Calculated properties

Crystal, Space group, Case, experiment, Functional, Remark, Result
MoBiF6, #148, "neutral molybdenum-on-bismuth antisite defect, 32-atom cell", -, RS-DDH, -, calculated width of the largest electronic gap close to EF 4.586 eV; calculated ε(lowest unoccupied) − ε(highest occupied) 4.586 eV; net spin magnetization integrated over the cell 15 Bohr magnetons; highest spin magnetic moment among all atomic sites 2.081 Bohr magnetons
orthorhombic MgSiN2, #33, "nickel incorporated on the silicon sublattice, 1 in 8", undoped MgSiN2 (Pna21): band gap = 5.6 eV (X-ray emission and absorption), DD-RSH-CAM, doubtful, calculated width of the largest electronic gap close to EF 2.429 eV